Simulation summary

MACE-MPA-0 (machine-learned potential) predicts that a CoNiB(010) slab (No. 46) (film thickness 9.8 Å) has an E_surf of 3.1 J m⁻².
DFT-r2SCAN predicts that a MnFeB8(110) slab (No. 10) (film thickness 5.0 Å) has a vacuum work function of 5.1 eV.
DFT-PBEsol gives hexagonal close-packed Rh a lattice parameter along the a axis of 2.695 Å, a lattice constant c of 4.347 Å, a density of 12.50 g/cm³, an average nearest-neighbour interatomic distance of 2.673 Å and a shortest interatomic distance of 2.673 Å. As measured, Rh (Fm-3m) has a density of 12.41 g/cm³ (at STP).
DFT-PBE gives an ultrathin sheet of 1T-Nb2CS2 (1-layer) (remark: doubtful: the k-mesh, or the interpolation on it, may be too coarse) a DOS within ~0.2 eV of E_F of 0.244 states/eV per atom.
DFT-PBEsol predicts that the (11-20) surface of NbP (P-6m2) (9.9 Å film) has a DOS within ~0.2 eV of E_F of 0.543 states/eV per atom.
SevenNet-l3i5 (machine-learned potential) predicts that TaWTi6C8 (No. 10) has a formation energy from the elements of -0.8 eV per atom.
DFT (LDA) gives a film with its surfaces parallel to the (110) planes of GaSb (approx. thickness 9 Å, Bi instead of the outermost Sb) an electron affinity χ of 4.1 eV.
PBE+D3(BJ) gives an ultrathin sheet of ZrSn3S8 (No. 10) (1-layer) a formation energy from the elements of -0.7 eV per atom.
PW91 predicts that a Ge dopant on a Si site (GeSi) in sinoite (Si2N2O) (1 of 12 replaced) has a theoretical largest energy gap near the Fermi level of 4.915 eV and a theoretical energy of the lowest unoccupied state relative to the highest occupied state of 4.915 eV.
WC predicts that a B1 LiH(110) slab (film thickness 11.4 Å) has a theoretical smallest direct gap of 2.933 eV.
rev-vdW-DF2 gives an ordered NbAs0.5P0.5(010) slab (No. 44) (film thickness 3.4 Å) an ionization potential (IP) of 5.1 eV.
DFT-PBE gives Sn substituting for As (site 2 of 3) in InAlPAs (Pm) (1 in 6) a substitution energy of 1.9 eV.
PET-OMat-S+D3(BJ) (machine-learned potential) predicts that the (11-20) surface of ZnGeN2 (R3m) (4.8 Å film) has an E_surf of 1.6 J m⁻².
DFT-PBE predicts that Si3C2 (No. 166) has a lattice parameter along the a axis of 3.168 Å and a lattice constant c of 41.13 Å.
DFT-HSE06 gives an ultrathin sheet of In4Ga2TeSe5 an electron affinity χ of 3.9 eV.
WC predicts that a TiNbO4(100) slab (No. 65) (film thickness 10.0 Å) has a DOS within ~0.2 eV of E_F of 0.453 states/eV per atom.
DFT-r2SCAN predicts that a MoTiC2(11-20) slab (No. 187) (film thickness 3.6 Å) has an E_surf of 2.2 J m⁻².
DFT-PBE gives ordered PbTe0.5Se0.5 (No. 123) a density of 7.832 g/cm³, an average nearest-neighbour interatomic distance of 3.205 Å, an average distance between Se and its 6 nearest neighbours of 3.205 Å and an average distance between Te and its 6 nearest neighbours of 3.205 Å.
r2SCAN+D3(BJ) gives a sheet of 1T-TiSe2 (P-3m1) (2 layers) an average nearest-neighbour interatomic distance of 2.548 Å, a geometric thickness (center to center of the outermost atoms) of 9.144 Å and a mean layer spacing of 6.090 Å.
optB88-vdW predicts that an As dopant on a Te site (AsTe) in HfSTe (No. 156) (1 of 9 replaced) has a DOS within ~0.4 eV of E_F of 0.187 states/eV per atom.
WC predicts that Ru5CuAl6 (No. 65) has a DOS within ~0.4 eV of E_F of 0.489 states/eV per atom.
PET-OMat-S (machine-learned potential) gives a S dopant on a N site (SN) (site 4 of 4) in α-Si3N4 (1 of 16 replaced) a substitution energy of 3.1 eV.
DFT-PBEsol gives a rock-salt PbSe(110) slab (No. 225) (film thickness 10.8 Å) a vacuum work function of 4.4 eV.
PET-MAD-S 1.6 (machine-learned potential) predicts that Mo2WO9 (Cmmm) has a shear modulus (VRH average) of 108.6 GPa, an E_Hill of 267.4 GPa, a largest normal-mode wavenumber at the simulation cell's Brillouin-zone center of 895.8 cm-1, a ν_VRH of 0.231, an isotropic aggregate V_P of 8.017 km/s and an isotropic aggregate V_S of 4.742 km/s.
PBE+D3(BJ) gives Al2In2GaAs5 (Pm) (remark: doubtful: it includes the strain energy of another functional's geometry) an excess enthalpy over a mechanical mixture of R3m In4GaAs5 and R3m Al4GaAs5 of 6.858 meV atom⁻¹.
DFT (LDA) gives the (010) surface of HfZrO4 (Pc) (10.1 Å film) an electron affinity χ of 3.8 eV.
DFT-r2SCAN gives an ultrathin sheet of SnSb2S2Te2 (No. 160) (2 layers thick) (remark: doubtful) an electron affinity χ of 4.1 eV.
PET-MAD-S 1.6 (machine-learned potential) gives neutral Pb on the Sn site (PbSn) in PbSnSe2Te (No. 160) (35-atom supercell, referenced to the pure elements) (remark: doubtful: it includes the strain energy of another functional's geometry) a defect formation enthalpy ΔH_f of -0.1 eV.
DFT-PBE gives a (001) film of CoP (about 11 Å thick, with B for the outermost P) a vacuum work function of 4.8 eV.
DFT-PBEsol predicts that the (11-20) surface of KMgNiO6I (P312) (5.2 Å film) has an E_surf of 0.6 J m⁻².
AM05 predicts that a NiSi(010) slab (No. 59) (film thickness 9.8 Å) has a vacuum work function of 4.7 eV. Experiment gives NiSi (Pnma) a work function of 4.84 eV.
TPSS predicts that rock-salt SnSb (Fm-3m) has a DOS within ~0.4 eV of E_F of 0.482 states/eV per atom.